## Pb2ZrTiO6 [Pmm2], started as Pmm2
r2SCAN results
remark: doubtful
electron band mass: 1.16 m0

## tetragonal InGeSbTe4 [I-4m2, No. 119], at 4 GPa
MACE-MPA-0 (machine-learned potential) results
volume per atom: 28.9 Å³ per atom

## tetragonal SnCdO2 [P4mm, No. 99]
optB88-vdW results
E_form: -1.26 eV atom⁻¹

## rhombohedral NaBiO2 [R-3m, No. 166]
WC results
calculated band gap: 0.94 eV